* Ag1 Ge2 Sc1 [P4/nmm]: HSE06 hybrid DFT volume 18 Å³/atom
* Cr3AlN2 [P63/mmc], on the lattice of Ti3AlN2: PBEsol+DMFT largest lasting moment of a d shell in the paramagnet 2.885 μB, largest instantaneous moment of a d shell 3.169 μB
* Ag2 Bi2 O2 S1 Se1 [P4mm]: DFT-LDA volume 17 Å³/atom
* Rb2LiNiF6 [Fm-3m], spins alternating (111) planes: HSE06 hybrid DFT net moment 0.0 μB/atom
* Mg4 Nb2 O9 [P6_3/m]: SevenNet-l3i5 (machine-learned potential) (remark: without LO-TO splitting) top optical phonon 794 cm-1
* La2Au2CuPt3 [Cm], +2.4% biaxial strain in the (001) plane, other dimensions held: DFT (PBEsol) (remark: doubtful) density of states within about 0.2 eV of the Fermi level 0.363 states/eV per atom
* As2 In3 Na1 Se2 [P-4m2]: SG4 (remark: without LO-TO splitting) top optical phonon 229 cm-1
* U3O8 [Cmmm], started as C222: HSE06 hybrid DFT (remark: doubtful: it includes the strain energy of another functional's geometry) energy of formation -3.4 eV/atom; vs experiment: U3O8 (alpha): formation enthalpy -3574.8 kJ/mol (298 K)
* In4 Mn2 Sc1 [I4/mmm]: DFT (PBEsol) density of states within about 0.2 eV of the Fermi level 0.751 states/eV per atom, spin polarisation near the Fermi level -15.64 %, shear modulus (Hill average) 37.28 GPa, Young's modulus (Hill average) 95.36 GPa, elastic constant C11 124.9 GPa, elastic constant C12 69.47 GPa
* Ag3 Be2 F7 [I4/mmm], external pressure of 16 GPa: r2SCAN meta-GGA lattice constant a 3.442 Å, lattice constant c 19.07 Å, density 6.976 g/cm³, mean distance to the nearest neighbour 1.879 Å, mean distance from the Be site to its 6 nearest neighbours 1.733 Å
* Ni4 Rh5 Zn1 [P4/mmm]: r2SCAN meta-GGA energy of formation 0.0 eV/atom
* B2 PdCu: r2SCAN meta-GGA elastic constant C44 98.10 GPa, Poisson's ratio (Hill average) 0.366
* Sn3Se4Te2 [Cm], at 4.5 GPa: DFT-LDA calculated band gap 0.0 eV
* Al5 Co1 Pt4 [P4/mmm]: r2SCAN meta-GGA density 11.67 g/cm³, mean distance to the nearest neighbour 2.603 Å, lattice constant a 3.032 Å, lattice constant c 15.08 Å, mean distance from the Pt site to its first shell of neighbours 2.747 Å
* Ce1 Cu1 Hf2 N4 [Cmcm]: r2SCAN meta-GGA (remark: doubtful: it includes the strain energy of another functional's geometry) energy of formation -1.6 eV/atom
* RbCuC2 [P4/mmm]: DFT-LDA calculated smallest direct gap 1.990 eV